Simulation summary

Q: What does r2SCAN+rVV10 give for CsSrBrCl2 [Cmcm]?
A: The enthalpy of formation is -2.55 eV per atom.

Q: What does GGA-PBE give for Sm2Te2S [Ibam] (remark: 4f moments left out)?
A: The magnetic moment per atom is 0.00 Bohr magnetons per atom.

Q: What does GGA-PBE give for BaEuGd2O5 [Cmcm]?
A: The highest magnetic moment on any atom is 6.72 μB, the μ_0M_s is 0.54 T, the Fermi-level spin polarization magnitude is 88 % and the energy gain of the FM state over the most stable alternative spin configuration is -18 meV per magnetic atom.

Q: What does r2SCAN+rVV10 give for CuNi(CN)4 [Cmcm]?
A: The highest magnetic moment on any atom is 0.70 μB, the μ_0M_s is 0.00 T and the energy gain of the FM state over the most stable alternative spin configuration is -1 meV per magnetic atom.

Task: estimate the r²SCAN result for LiMgMn3N3 [P21/m].
Answer: theoretical density 4.12 g/cm³, crystal binding energy relative to isolated atoms 3.93 eV per atom and DOS(E_F) 0.015 per eV per atom

Task: estimate the r2SCAN+U+rVV10 result for CoRuCl6 [R3].
Answer: magnetic moment per atom 0.12 Bohr magnetons per atom

Q: What does HSE06 give for Li2BeGe [F-43m]?
A: The calculated E_g (direct) is 1.68 eV.

Task: estimate the r2SCAN+rVV10 result for Hf3Zr2BeSb3 [P63/mcm].
Answer: calculated energy band gap 0.00 eV